TaRu3Al2 (space group P4/mmm), (1 1 0)-oriented surface, 6.5 Å thick film by PBEsol → surface energy γ 2.71 J m-2
Ra2CaPtO6 (space group Fm-3m), Cl at the O position, substitution level 1/24 by r2SCAN → substitution energy E_sub 0.67 eV